Computed values

| compound | symmetry | system | theory | remark | result |
|---|---|---|---|---|---|
| monoclinic HfO2 | P21/c | Ti on Hf's site next to interstitial Li, charge 0, spin 1/2, about C1 symmetry, nucleus: O with 1 Ti at 2.02 Å and 2 Hf at 2.03 Å, 2.02 Å from the atom with the most spin | PBEsol on HSE06 geometries | - | a_iso(¹⁷O) 2.81 MHz; axial component of the ¹⁷O hyperfine tensor, (A∥ − A_iso)/2 -1.90 MHz; ¹⁷O CQ 0.71 MHz; site spin magnetisation (Voronoi-cell integration) 0.013 electrons |
| the reaction ScI3* → ScI2* + I* on Al/Sc-terminated Al3Sc(111) precovered with 16.4 Al per nm² | - | 1.16 nm² cell | rev-vdW-DF2 | this method missed its lab check on clean surfaces' barriers; the surface itself rearranges; the barrier may be too high, as the path starts above the reactants' lowest state; the saddle has no imaginary mode on a rigid slab; the saddle is mainly another motion than the bond's breaking | activation barrier relative to the adsorbed reactant 0.81 eV |